At the r2SCAN meta-GGA level, rhombohedral LiO3Ta [R3c] (LiNbO3-type crystal, [-1100] shear loading on (0001), cell otherwise free to relax) shows a distance between the Li-O neighbours that the load stretches most (at 0% shear strain) of 2.034 Å, a distance between the Li-O neighbours that the load stretches most (at 1.4% shear strain) of 2.048 Å, a distance between the Li-O neighbours that the load stretches most (at 3.5% shear strain) of 2.072 Å, a distance between the Li-O neighbours that the load stretches most (at 7% shear strain) of 2.122 Å, a distance between the Li-O neighbours that the load stretches most (at 10.5% shear strain) of 2.190 Å and a distance between the Li-O neighbours that the load stretches most (at 14% shear strain) of 2.279 Å.
At the r2SCAN meta-GGA level, rhombohedral LiNbO3 [R3c] (LiNbO3-type crystal, [0001] tensile test, cell otherwise free to relax) shows a distance between the Li-O neighbours that the load stretches most (at 0% tensile strain) of 2.238 Å, a distance between the Li-O neighbours that the load stretches most (at 1% tensile strain) of 2.238 Å, a distance between the Li-O neighbours that the load stretches most (at 2.5% tensile strain) of 2.240 Å, a distance between the Li-O neighbours that the load stretches most (at 5% tensile strain) of 2.250 Å, a distance between the Li-O neighbours that the load stretches most (at 7.5% tensile strain) of 2.270 Å and a distance between the Li-O neighbours that the load stretches most (at 10% tensile strain) of 2.291 Å.